First-principles data

1. amorphous InGaZnO4, O atom (bonded to 1 In, 1 Ga and 1 Zn; 2.78 Å from the defect) at an O vacancy holding one H (charge -1; as H on metal; the missing O was bonded to 3 In and 1 Ga; nearest metals Ga at 1.5 Å, Zn at 1.9 Å, Ga at 2.2 Å, Zn at 3.2 Å and Ga at 3.3 Å): DFT (r2SCAN) (remark: not checked against measurements; a learned potential made the glass; metals trap two of the electrons, and in HSE06 such forms are almost never as stable as charge +1; without the cell's charged background, about 0.2 eV higher per unit of positive charge; with the core hole its sign may differ) initial-state O 1s core-level shift (CLS) from the mean O binding energy in the defect-free film -0.45 eV, initial-state O 1s core-level binding energy shift relative to the same atom in the defect-free structure -0.12 eV